First-principles data

Task: estimate the transition-state theory on RPBE-D3(0) on r2SCAN+rVV10 geometries result for one Br atom on free-standing graphene with a divacancy whose 4 rim atoms each carry one H (remark: not checked against measurements; the atom probably desorbs more easily than it passes; rough, by a factor of ten or more; no tunnelling).
Answer: log10 of the rate of crossing the barrier through the sheet in s⁻¹ (from where it lands, 25 °C) -60.9 and log10 of the rate of crossing the barrier through the sheet in s⁻¹ (from where it lands, 400 °C) -20.6

Task: estimate the transition-state theory on RPBE-D3(0) on r2SCAN+rVV10 geometries result for one P atom on free-standing monolayer 1H-WSe₂ lacking two Se atoms, one from each face and as near each other as possible (remark: not checked against measurements; bonds of the sheet break open; only between two bound sites, not for getting free; leaving the opening costs more; rough, by a factor of ten or more; no tunnelling).
Answer: log10 of the rate of crossing the barrier through the sheet in s⁻¹ (from where it lands, 25 °C) -9.6 and log10 of the rate of crossing the barrier through the sheet in s⁻¹ (from where it lands, 400 °C) 2.9